SiHOCH3* → CH3O* + SiH* on Si-terminated NbSi2(10-12)
functional: harmonic transition-state theory on optB88-vdW//rev-vdW-DF2
remark: the same calculation in rev-vdW-DF2 missed its lab check on barriers
log₁₀(k_−1/s⁻¹), reverse step, per site with θ = 1 for each reacting adsorbate, T = 300 °C: 7.1

bare TiN(100), ordered monolayer of the carboxylic acid C3H6O2 (R-COOH → RCOO* + ½ H2, R = ethyl), 4.48 molecules per nm², 2 per cell
functional: rev-vdW-DF2
remark: not checked against measurements
ΔE_rxn per molecule (vs uncoated surface + gas, negative if favourable): -2.39 eV
reaction energy per unit area relative to the uncoated surface and gas-phase molecules (negative = favorable): -10.7 eV/nm²
Φ_bare: 3.18 eV

a-SiO2 functionalized with OH at 4.1 groups/nm², Cl atom (in Cl5Si2; bonded to Si; one of 5 alike) of the adsorbed product of the step O-H* + Si2Cl6 → O-Si(SiCl3)Cl2* + HCl (SiCl3 = trichlorosilyl), surface coverage 0.69 nm⁻²
functional: r²SCAN ΔSCF on r²SCAN+rVV10 geometries
remark: its lab check passed, but had no case like this; one small patch, and a learned potential made the glass; the surface is metastable, as it has a lower form; the product may have lower forms
chlorine 2p3/2 ionisation energy referred to the adsorbate-free surface's vacuum level after calibration against a single measured line: 205.85 eV

C (P63/mmc, No. 194), graphitic phase, under uniaxial tensile stress along [2-1-10]
functional: r²SCAN+rVV10
remark: this method missed its lab check
theoretical tensile strength, taken at the first true-stress peak: 121.2 GPa
ideal strength to Young's modulus ratio: 0.113

gaseous TaO2H, name: hydridodioxotantalum
functional: ωB97M-V without VV10//ωB97X-D3(BJ)
remark: not checked against measurements
static isotropic electronic polarizability α_iso: 6.64 Å³

a-InGaZnO4 at a low density of 5.24 g/cm³, O atom (neighbours Ga at 1.81 Å (which has 4 O), Ga at 1.89 Å (4 O), In at 2.19 Å (6 O); 2.63 Å from the defect) at an O vacancy (charge +1; the missing O was bonded to 2 Ga and 1 Zn; nearest metals Ga at 1.8 Å, Ga at 1.8 Å, Zn at 2.2 Å, Ga at 3.2 Å and In at 3.4 Å)
functional: r2SCAN
remark: a learned potential made the glass; this form is never the stable one in HSE06
s-orbital spin population in the atom's PAW sphere: 0.006 electrons
p-electron spin moment of the atom within its PAW sphere: 0.050 electrons

hydrogen interstitial defect in amorphous In-Ga-Zn oxide of metal composition In:Ga:Zn = 1:4:1, 0 charge, hydroxyl H on an O linked to Zn at 1.89 Å and Ga at 2.03, 2.29 Å, next O at 2.49 Å from H
functional: r2SCAN
remark: a learned potential made the glass
r(O–H): 0.995 Å
Bader atomic charge of H: 0.46 e

NH2/NH-terminated amorphous Si3N4 (4.3 NH2/nm², 4.3 NH/nm²), reaction [C5H7O2]* + WF6 → F* + [C5H7O2]WF5 at a full inhibitor layer of acetylacetone (enol) (bound by Hacac + NH2* → C5H7O2* + NH3; 3.4 per nm²), less one molecule per cell,, A = 1.16 nm² per cell
functional: HSE06-D3(BJ)//r²SCAN+rVV10
remark: not checked against measurements; from a constrained structure, not a true saddle; its edge-sharing tetrahedra may be unusually reactive; one patch of a glass that a learned potential made; the slab has a lower form
transition-state energy relative to the separated reactants: 2.27 eV
transition-state energy relative to the adsorbed state: 2.69 eV

fluorinated monoclinic HfO2(-111), with 18.3 F per nm², surface Hf atom (bonded to 4 F and 4 O; 2.2 Å below the adsorbate-free surface's top heavy atom) beside intact adsorbed RuO4, coverage 0.76 per nm²
functional: HSE06 ΔSCF on r²SCAN+rVV10 geometries
remark: its lab check passed, but had no case like this; the surface is metastable, as it has a lower form; its calibration, in a metal, may not carry over; a bond of the surface opens; less sure for a transition metal in a compound
hafnium 4f7/2 ionisation energy referred to the adsorbate-free surface's vacuum level after calibration against a single measured line: 24.96 eV

MoOI3* → MoOI2* + I* on Mo(110) precovered with 14.3 Si/nm², in-plane cell area 1.12 nm²
functional: harmonic transition-state theory on RPBE//rev-vdW-DF2
log10(k_1/s⁻¹), forward step, T = 200 °C: 7.8
log10(k_1/s⁻¹), forward step, T = 300 °C: 8.5
log10(k_1/s⁻¹), forward step, T = 400 °C: 9.1

w-AlN, Al-site P (P_Al), charge state -2, off-center P, free-carrier scattering neglected, defect concentration 1×10²⁰ cm⁻³
functional: HSE06 (partly with r²SCAN force constants) + T-matrix and Boltzmann transport
remark: the same calculation in r2SCAN missed its lab check on dopants that give free carriers; the defect's scattering is probably a little low
average rate of phonon scattering by defects at 2 THz: 7.2 ns⁻¹
average rate of phonon scattering by defects at 3 THz: 240 ns⁻¹
average rate of phonon scattering by defects at 4 THz: 85 ns⁻¹
average rate of phonon scattering by defects at 6 THz: 170 ns⁻¹
average rate of phonon scattering by defects at 8 THz: 200 ns⁻¹
average rate of phonon scattering by defects at 12 THz: 180 ns⁻¹

gaseous MnCp2, name: bis(cyclopentadienyl)manganese
functional: ωB97M-V without VV10//ωB97X-D3(BJ)
remark: a ground state's spin is unsure
μ_tot: 0.00 D